Calculated properties

We ran HSE06 on a Hf–vacancy defect pair (Hf_Al–V_Al) in theta-Al2O3 (charge 0, spin 1, on the Al site with 4 O at a mean 1.77 Å and the Al site with 4 O at a mean 1.77 Å, about Cs symmetry, nucleus: Al with 6 O at 1.86 to 2.02 Å, 1.89 Å from the atom with the most spin, mean of 2 alike) (remark: the ground state is unsure; the isotropic part lacks core polarization) and found that its isotropic ²⁷Al HFCC is -10.9 MHz and its b(²⁷Al) = (A∥ − A_iso)/2 is 0.57 MHz.

We ran HSE06 on an Al–Al defect pair (Al_Zr–Al_Zr) in ordered Hf0.5Zr0.5O2 in Pc, #7 (polar orthorhombic phase, Hf and Zr in alternate (001) planes, charge -1, spin 1/2, about C1 symmetry, nucleus: Al with 5 O at 1.86 to 2.20 Å, part of the defect, 2.74 Å from the atom with the most spin) (remark: this charge is never the stable one; the isotropic part lacks core polarization) and found that its isotropic ²⁷Al HFCC is -4.61 MHz and its b(²⁷Al) = (A∥ − A_iso)/2 is 0.60 MHz.

We ran HSE06 on B on Al's site next to Mg on Al's site in wurtzite AlN in P63mc (charge 0, spin 1/2, about Cs symmetry, nucleus: Al with 4 N at 1.84 to 1.89 Å, 1.89 Å from the atom with the most spin, mean of 2 alike) (remark: the isotropic part lacks core polarization) and found that its isotropic ²⁷Al HFCC is -27.1 MHz and its b(²⁷Al) = (A∥ − A_iso)/2 is 1.15 MHz.

We ran r²SCAN on HSE06 geometries on an Al–Ti defect pair (Al_Si–Ti_Hf) in hafnon (HfSiO4) (charge 0, spin 1/2, about Cs symmetry, nucleus: Al with 4 O at 1.70 to 1.83 Å, part of the defect, 1.83 Å from the atom with the most spin) (remark: the isotropic part lacks core polarization) and found that its isotropic ²⁷Al HFCC is -22.3 MHz and its b(²⁷Al) = (A∥ − A_iso)/2 is 1.21 MHz.

We ran r²SCAN on HSE06 geometries on an Al–Mn defect pair (Al_Ga–Mn_Ga) in hexagonal GaN (charge +1, spin 3/2, about C1 symmetry, nucleus: Al with 4 N at 1.88 to 1.90 Å, part of the defect, 3.21 Å from the atom with the most spin) (remark: the isotropic part lacks core polarization) and found that its isotropic ²⁷Al HFCC is 6.81 MHz and its b(²⁷Al) = (A∥ − A_iso)/2 is 0.77 MHz.

When Al on Ga's site next to Li on Ga's site in β-Ga2O3 in C2/m (charge -1, spin 1/2, on the Ga site with 4 O at a mean 1.84 Å and the Ga site with 6 O at a mean 2.00 Å, about C1 symmetry, nucleus: Al with 6 O at 1.78 to 2.05 Å, part of the defect, 4.31 Å from the atom with the most spin) is calculated with HSE06 (remark: the isotropic part lacks core polarization), the isotropic ²⁷Al HFCC is -0.61 MHz and the b(²⁷Al) = (A∥ − A_iso)/2 is 0.25 MHz.

When an Al–P defect pair (Al_Si–P_Si) in sinoite (Si2N2O) (charge -1, spin 1/2, about C1 symmetry, nucleus: Al with 1 O at 1.78 Å and 3 N at 1.82 to 1.84 Å, part of the defect, 2.9 Å from the atom with the most spin) is calculated with HSE06 (remark: this charge is never the stable one; the isotropic part lacks core polarization), the isotropic ²⁷Al HFCC is -9.88 MHz and the b(²⁷Al) = (A∥ − A_iso)/2 is 0.34 MHz.

We ran r²SCAN on HSE06 geometries on an Al–Al defect pair (Al_Y–Al_Y) in cubic Y2O3 in Ia-3, #206 (charge -1, spin 1/2, on the Y site with 6 O at a mean 2.28 Å and the Y site with 6 O at a mean 2.28 Å, about C1 symmetry, nucleus: Al with 4 O at 1.82 to 1.86 Å, part of the defect, 3.26 Å from the atom with the most spin) (remark: the isotropic part lacks core polarization) and found that its isotropic ²⁷Al HFCC is 31.4 MHz and its b(²⁷Al) = (A∥ − A_iso)/2 is 0.65 MHz.

When an Al–P defect pair (Al_Ge–P_Ge) in hexagonal GeO2 (charge +1, spin 1/2, about C1 symmetry, nucleus: Al with 4 O at 1.69 to 1.85 Å, part of the defect, 1.85 Å from the atom with the most spin) is calculated with r²SCAN on HSE06 geometries (remark: HSE06, which gave the structure, may spread the hole too far; the isotropic part lacks core polarization), the isotropic ²⁷Al HFCC is -28.8 MHz and the b(²⁷Al) = (A∥ − A_iso)/2 is 0.55 MHz.